Calculated properties

K2CoO3 (Cmcm) was studied in r²SCAN+rVV10, where its ΔHf equals -1.5 eV/atom.

Within DFT-r2SCAN, Ti2Rh6B (Fm-3m) is found to have a ΔHf of -0.7 eV/atom.

Within DFT-r2SCAN, Si4As2S11 (Cm) is found to have a ΔHf of -0.6 eV/atom.

Within DFT-r2SCAN, Tl3ReO5 (P63mc) is found to have a ΔHf of -1.3 eV/atom.